Computed values

crystal, space group, method, bulk modulus B [GPa]
Mn4Al4SiGe3, I4mm, PET-OMat-S (machine-learned potential), 122
monoclinic Rh₄Ru, "C2/m, #12", DFT (PBEsol), 305
monoclinic AuPd₂Sn₄, "C2/m, #12", PET-OMat-S (machine-learned potential), 73
monoclinic Ga₂In₂S₃Se, "Cm, #8", PET-MAD-S 1.6+D3(BJ) (machine-learned potential), 34
orthorhombic Ag₃Pt₅Ta, "Imm2, #44", EAM (force field), 206
TiMoC, I41md, DFT (PBEsol), 210
rhombohedral InSe₂Y, "R3m, #160", MACE-MPA-0 (machine-learned potential), 30
tetragonal SiZr₈, "I4/mmm, #139", PET-OMat-S (machine-learned potential), 95
trigonal Co₂Cu₄NiPt, "P3m1, #156", DFT (PBEsol), 202
trigonal BaBiCl₆Li, "P312, #149", DFT (r2SCAN), 25
monoclinic STe₃Zr₅, "Cm, #8", PET-OMat-S (machine-learned potential), 69
tetragonal Mo₄Sc₃, "I4/mmm, #139", DFT (PBEsol), 115